With HSEsol, we obtain for ZrRuIrGa (#47) a formation enthalpy of -0.9 eV per atom.
Calculations on Sr21Zn41Si3P40 (#143) with LAK yield a formation enthalpy of -0.8 eV per atom.
Calculations on Ta2MoC3 (#194) with DFT (r2SCAN) yield a formation enthalpy of -0.4 eV per atom.
With hybrid DFT (HSE06), we obtain for ordered Mg0.2Zn0.8O (#82) a formation enthalpy of -1.8 eV per atom.
Calculations on BiAuO2 (Immm) with DFT (r2SCAN) yield a formation enthalpy of -0.8 eV per atom.
Calculations on Ag12Ir11AsS24 (#164) with r2SCANh yield a formation enthalpy of -0.4 eV per atom.
Calculations on V2IrB2 (#58) with DFT (r2SCAN) yield a formation enthalpy of -0.8 eV per atom.
With DFT (r2SCAN), we obtain for Pd4Cu4Al (#139) a formation enthalpy of -0.3 eV per atom.
Calculations on ZnAl2TiN4 (Pc) with DFT (r2SCAN) yield a formation enthalpy of -1.3 eV per atom.
With DFT (r2SCAN), we obtain for LaY5NiCuGe4 (#13) a formation enthalpy of -0.7 eV per atom.
With DFT (r2SCAN), we obtain for SrFeSi (#129) (spin-restricted) a formation enthalpy of -0.2 eV per atom.
Calculations on FeSi2 (P4/mmm) with DFT (r2SCAN) yield a formation enthalpy of -0.2 eV per atom. When FeSi2 (P4/mmm) is measured, the formation enthalpy is -77.8 kJ/mol (tetragonal).
Calculations on Ag3V2O8 (#2) with r2SCAN+U yield a formation enthalpy of -1.3 eV per atom.
Calculations on N-niobium pentoxide (#12) with DFT (r2SCAN) yield a formation enthalpy of -2.9 eV per atom. As measured, Nb2O5 (monoclinic) has a formation enthalpy of -1897 kJ/mol (298 K).
With DFT (r2SCAN), we obtain for PdTiRuO6 (#65) a formation enthalpy of -1.6 eV per atom.
With DFT (r2SCAN), we obtain for Pd2ZnSi (#225) a formation enthalpy of -0.5 eV per atom.